Calculated properties

formula; space group; system; functional; result
KNa2As; Fm-3m; -; r2SCAN; "density 2.710 g/cm³; mean distance to the nearest neighbour 3.169 Å; lattice constant a 7.320 Å; mean distance from the As site to its 8 nearest neighbours 3.169 Å"
Na3BiS4; I-42m; -; r2SCAN; "density 2.841 g/cm³; mean distance to the nearest neighbour 2.572 Å; lattice constant a 6.355 Å; lattice constant c 11.76 Å; mean distance from the Na site to its 4 nearest neighbours 2.772 Å"
Ca3La3AlGa2Si3; C2; -; r2SCAN; "density 4.143 g/cm³; mean distance to the nearest neighbour 2.861 Å; lattice constant a 9.395 Å; lattice constant b 11.22 Å; lattice constant c 6.143 Å; β of the conventional cell 102.8 °"
WCuAl; Fmmm; -; r2SCAN; "density 10.70 g/cm³; mean distance to the nearest neighbour 2.490 Å; lattice constant a 4.776 Å; lattice constant b 7.799 Å; lattice constant c 9.140 Å; mean distance from the W site to its 13 nearest neighbours 2.818 Å"
Li2SnGeS4; I-42m; -; HSE06; "density 3.413 g/cm³; mean distance to the nearest neighbour 2.371 Å; lattice constant a 6.491 Å; lattice constant c 7.704 Å; mean distance from the Sn site to its 8 nearest neighbours 3.106 Å"
TiZn2Ir; P4/mmm; -; PBEsol; "density 10.90 g/cm³; mean distance to the nearest neighbour 2.600 Å; mean distance from Ir to its 12 nearest neighbours 2.722 Å; mean distance from Zn to its 12 nearest neighbours 2.722 Å"
Cu2In; Cmcm; -; r2SCAN; "density 8.946 g/cm³; mean distance to the nearest neighbour 2.580 Å; lattice constant a 8.823 Å; lattice constant b 4.726 Å; lattice constant c 4.307 Å; shortest distance from Cu to another atom 2.521 Å"
Ca2GaAl; R3m; -; rVV10; "density 2.472 g/cm³; mean distance to the nearest neighbour 2.839 Å; lattice constant a 4.356 Å; lattice constant c 21.69 Å; mean distance from the Ca site to its 6 nearest neighbours 3.251 Å"
Cd2PbSTe2; P3m1; -; r2SCAN; "density 5.722 g/cm³; mean distance to the nearest neighbour 2.765 Å; lattice constant a 4.443 Å; lattice constant c 12.21 Å; mean distance from the Pb site to its 4 nearest neighbours 3.144 Å"
LaIn2SbTe6; Pm; -; r²SCAN+rVV10; "density 5.685 g/cm³; mean distance to the nearest neighbour 2.862 Å; lattice constant a 7.763 Å; lattice constant b 4.454 Å; lattice constant c 10.94 Å; β of the conventional cell 104.1 °"
Ti3RhCo2; P4/mmm; -; PBEsol; "density 7.600 g/cm³; mean distance to the nearest neighbour 2.564 Å; lattice constant a 2.938 Å; lattice constant c 9.222 Å; mean distance from the Rh site to its 14 nearest neighbours 2.804 Å"
FeBiTe; P21/c; -; HSE06; "density 10.19 g/cm³; mean distance to the nearest neighbour 2.550 Å; lattice constant a 6.608 Å; lattice constant b 6.495 Å; lattice constant c 6.601 Å; β of the conventional cell 115.5 °"
Ag2AuCu5; Cmmm; -; r2SCAN; "density 11.03 g/cm³; mean distance to the nearest neighbour 2.636 Å; lattice constant a 7.473 Å; lattice constant b 7.709 Å; lattice constant c 3.818 Å; mean distance from Au to its 12 nearest neighbours 2.715 Å"
Sc2LiGa3; P3m1; -; r2SCAN; "density 4.760 g/cm³; mean distance to the nearest neighbour 2.638 Å; lattice constant a 4.291 Å; lattice constant c 6.696 Å; mean distance from the Li site to its 10 nearest neighbours 2.803 Å"
La3ScS4; Cmmm; -; r2SCAN; "density 5.191 g/cm³; mean distance to the nearest neighbour 2.792 Å; lattice constant a 8.173 Å; lattice constant b 11.46 Å; lattice constant c 4.030 Å; mean distance from the Sc site to its 6 nearest neighbours 2.720 Å"
Cd5S2SeTe2; R3m; -; r2SCAN; "density 5.349 g/cm³; mean distance to the nearest neighbour 2.647 Å; lattice constant a 4.387 Å; lattice constant c 53.68 Å; mean distance from the Cd site to its 4 nearest neighbours 2.691 Å"
NaCaClBr2; Cmcm; -; r2SCAN; "density 3.081 g/cm³; mean distance to the nearest neighbour 2.820 Å; lattice constant a 4.140 Å; lattice constant b 13.42 Å; lattice constant c 10.02 Å; mean distance from Na to its 8 nearest neighbours 3.189 Å"
MoWPt8; P4/m; -; r2SCAN; "density 20.10 g/cm³; mean distance to the nearest neighbour 2.741 Å; lattice constant a 6.241 Å; lattice constant c 3.903 Å; mean distance from Mo to its 12 nearest neighbours 2.772 Å; mean distance from W to its 12 nearest neighbours 2.764 Å"
InPbI2Br; Cm; -; r2SCAN; "density 5.208 g/cm³; mean distance to the nearest neighbour 3.112 Å; lattice constant a 15.07 Å; lattice constant b 4.638 Å; lattice constant c 12.40 Å; β of the conventional cell 105.3 °"
L10 PdCu; -; -; r2SCAN; "density 10.67 g/cm³; mean distance to the nearest neighbour 2.581 Å; lattice constant a 2.976 Å; lattice constant c 2.987 Å; mean distance from the Pd site to its 12 nearest neighbours 2.713 Å"
GaAl3N4; P-43m; +0.75% biaxial strain in the (001) plane; r2SCAN; "density 4.000 g/cm³; mean distance to the nearest neighbour 1.903 Å; shortest distance from Al to its first shell of neighbours 1.895 Å; longest distance from Al to its first shell of neighbours 1.895 Å; strain normal to the (001) plane -0.811 %"
Ta2W5; I4/mmm; -; r2SCAN; "density 18.49 g/cm³; mean distance to the nearest neighbour 2.759 Å; lattice constant a 3.192 Å; lattice constant c 22.58 Å; mean distance from the W site to its first shell of neighbours 2.908 Å"
AuCu2In; I-4m2; -; r2SCAN; "density 11.85 g/cm³; mean distance to the nearest neighbour 2.752 Å; lattice constant a 3.892 Å; lattice constant c 8.118 Å; mean distance from the Cu site to its 12 nearest neighbours 2.792 Å"
LaPt5Al2; I4/mmm; -; PBEsol; "density 14.90 g/cm³; mean distance to the nearest neighbour 2.661 Å; lattice constant a 4.137 Å; lattice constant c 15.21 Å; mean distance from the La site to its 12 nearest neighbours 3.009 Å"